First-principles data

Task: estimate the r2SCAN result for an added O atom (bonded to 3 W at 2.03 to 2.08 Å; 1.3 Å outside the electrode's outer plane) at interstitial O (1.3 Å outside the electrode's outer plane) in a stack of amorphous HfO2 between W(110) electrodes with 6.2 more O per nm² (remark: one small model of the interface; the stack has a lower, rebuilt form; includes a wider rearrangement of the stack).
Answer: q_Bader(O) in the ground state -1.14 e